According to PBEsol, VW (Cmmm) has a polycrystalline transverse sound velocity of 2.578 km s⁻¹ and a Debye temperature derived from elastic moduli of 354.8 K. According to PBE, tetragonal DyCo4Pb4Sn2 (I-42m, no. 121) has a V/N of 20.6 Å³/atom. According to r2SCAN, orthorhombic PtPdSi (Amm2, no. 38) (ε_[100] = -1.5%, uniaxial) has a V/N of 14.3 Å³/atom. According to r2SCAN, rhombohedral SrB2PbS6 (R-3, no. 148) has an E_form of -0.75 eV atom⁻¹.